formula  space group  system  functional  remark  lowest stable charge state [e]
zircon-type hafnium silicate  -  point defect N_{O}  r²SCAN with HSE06 band edges  a further charge may be stable; this method missed its lab check  -1
GaAl3P4  P-43m  point defect Cr_{Ga}, atomically ordered alloy  r²SCAN with HSE06 band edges  a charge may not be stable; this method missed its lab check  -2
c-boron phosphide  -  point defect Sc_{B}  DD-RSH-CAM  -  0.00
luzonite-type Ga3AlAs4  -  point defect Pt_{Al}, atomically ordered alloy  r²SCAN with HSE06 band edges  -  -2
CdI2-type hafnium disulfide  -  point defect Ba_{Hf}  DD-RSH-CAM  a lower state may be missing  -2